Crystal	Functional	Remark	Reaction energy at infinite separation of the adsorbed species [eV]
C2(ads) → 2 C(ads) on Ru(10$\bar{1}$5)	RPBE//rev-vdW-DF2	not checked against measurements	0.17
reaction Mo(PhMe)2* → Mo(cyclo[C(CH2)CHCHCHCHCH])(PhMe)* + H* on Mo(110)	r²SCAN+rVV10//rev-vdW-DF2	this method puts whole depositions too far uphill	-3.96